[r²SCAN] monoclinic Ti₂CuO₅ (space group C2/c): electron density-of-states effective mass = 11 mₑ, 300 K effective density of conduction-band states NC = 9.3e+20 cm^-3, energy offset of the next same-spin conduction band = 0.89 eV, effective hole mass = 3.6 mₑ, hole density-of-states effective mass = 3.4 mₑ, effective DOS Nv (T = 300 K) = 1.6e+20 cm^-3
[r²SCAN+rVV10] rhombohedral ordered K₀.₅Na₀.₅CaBr₃ (space group R3): electron density-of-states effective mass = 0.37 mₑ, 300 K effective density of conduction-band states NC = 5.6e+18 cm^-3, spacing of the two lowest CBs = 0.58 eV, effective hole mass = 5.0 mₑ, hole density-of-states effective mass = 4.7 mₑ, effective DOS Nv (T = 300 K) = 2.6e+20 cm^-3
[r²SCAN] trigonal Tc₂ScO₈Cl (space group P3̄m1): electron density-of-states effective mass = 2.0 mₑ, 300 K effective density of conduction-band states NC = 7.3e+19 cm^-3, spacing of the two lowest CBs = 0.00 eV, effective hole mass = 7.4 mₑ, hole density-of-states effective mass = 22 mₑ, effective DOS Nv (T = 300 K) = 2.6e+21 cm^-3
[r²SCAN] orthorhombic Li₄Br₃F (space group Pmn2₁): electron density-of-states effective mass = 0.47 mₑ, 300 K effective density of conduction-band states NC = 8.2e+18 cm^-3, spacing of the two lowest CBs = 1.57 eV, effective hole mass = 3.1 mₑ, hole density-of-states effective mass = 7.0 mₑ, effective DOS Nv (T = 300 K) = 4.6e+20 cm^-3
[r²SCAN+rVV10] monoclinic PuBi₂K₃Se₆ (space group C2/m): electron density-of-states effective mass = 11 mₑ, 300 K effective density of conduction-band states NC = 9.6e+20 cm^-3, energy offset of the next same-spin conduction band = 0.00 eV, separation between the spin-up and spin-down conduction band minima = 0.44 eV, hole density-of-states effective mass = 20 mₑ, effective DOS Nv (T = 300 K) = 2.2e+21 cm^-3
[r²SCAN+rVV10] monoclinic PtK₂S₁₅ (space group Cc): electron density-of-states effective mass = 3.8 mₑ, 300 K effective density of conduction-band states NC = 1.8e+20 cm^-3, spacing of the two lowest CBs = 0.00 eV, effective hole mass = 5.5 mₑ, hole density-of-states effective mass = 5.7 mₑ, effective DOS Nv (T = 300 K) = 3.4e+20 cm^-3
[r²SCAN+rVV10] Cs6Br2ClF3 (space group C2/m): electron density-of-states effective mass = 0.41 mₑ, 300 K effective density of conduction-band states NC = 6.5e+18 cm^-3, spacing of the two lowest CBs = 0.27 eV, effective hole mass = 5.2 mₑ, hole density-of-states effective mass = 6.6 mₑ, effective DOS Nv (T = 300 K) = 4.3e+20 cm^-3
[r²SCAN] cubic TaPaTl₂O₆ (space group Fm3̄m): electron density-of-states effective mass = 19 mₑ, 300 K effective density of conduction-band states NC = 2e+21 cm^-3, spacing of the two lowest CBs = 0.15 eV, effective hole mass = 0.55 mₑ, hole density-of-states effective mass = 1.4 mₑ, effective DOS Nv (T = 300 K) = 4e+19 cm^-3
[r²SCAN] trigonal TaNaTeO₆ (space group P3̄1c): electron density-of-states effective mass = 1.2 mₑ, 300 K effective density of conduction-band states NC = 3.3e+19 cm^-3, spacing of the two lowest CBs = 0.00 eV, effective hole mass = 6.2 mₑ, hole density-of-states effective mass = 18 mₑ, effective DOS Nv (T = 300 K) = 1.9e+21 cm^-3
[r²SCAN+rVV10] orthorhombic AlCsBr₄ (space group Pnma): electron density-of-states effective mass = 0.39 mₑ, 300 K effective density of conduction-band states NC = 6e+18 cm^-3, spacing of the two lowest CBs = 0.37 eV, effective hole mass = 3.7 mₑ, hole density-of-states effective mass = 6.8 mₑ, effective DOS Nv (T = 300 K) = 4.5e+20 cm^-3
[r²SCAN] CaGe(SO4)3 (space group R3c): electron density-of-states effective mass = 0.45 mₑ, 300 K effective density of conduction-band states NC = 7.6e+18 cm^-3, spacing of the two lowest CBs = 3.04 eV, effective hole mass = 10 mₑ, hole density-of-states effective mass = 13 mₑ, effective DOS Nv (T = 300 K) = 1.1e+21 cm^-3
[r²SCAN+rVV10] trigonal P (space group P3̄m1): electron density-of-states effective mass = 1.2 mₑ, 300 K effective density of conduction-band states NC = 3.4e+19 cm^-3, spacing of the two lowest CBs = 1.75 eV, effective hole mass = 0.56 mₑ, hole density-of-states effective mass = 2.1 mₑ, effective DOS Nv (T = 300 K) = 7.5e+19 cm^-3; vs experimental value: P (black phosphorus, Cmce): hole mass 0.238 m_e (single crystal, cyclotron mass, field perpendicular to ac plane, 10.4 meV, cyclotron resonance)